Calculated properties

InGa<sub>4</sub>P<sub>5</sub>(11-20) slab [R3m, #160], 5.9-Å-thick slab
functional: LDA
remark: doubtful: it includes the strain energy of another functional's geometry
surface energy: 0.98 J/m²

Mg<sub>2</sub>Sc<sub>2</sub>Ir<sub>4</sub>B [I4/mmm, #139], Sn dopant on a Mg site (Sn<sub>Mg</sub>), 1 out of 8
functional: HSE06
density of states within about 0.4 eV of the Fermi level: 0.210 states/eV per atom

MnNi<sub>5</sub>Sb [P4/mmm, #123], Fe dopant on a Mn site (Fe<sub>Mn</sub>), 1 out of 4
functional: BEEF-vdW
density of states within about 0.4 eV of the Fermi level: 0.811 states/eV per atom
spin polarisation near the Fermi level: 6.32 %
net spin moment of the cell: 18.39 μB
largest spin moment on one atom: 3.308 μB

rocksalt SnTe, Co dopant on a Sn site (Co<sub>Sn</sub>), 1 out of 16
functional: r2SCAN+rVV10
substitution energy: 1.43 eV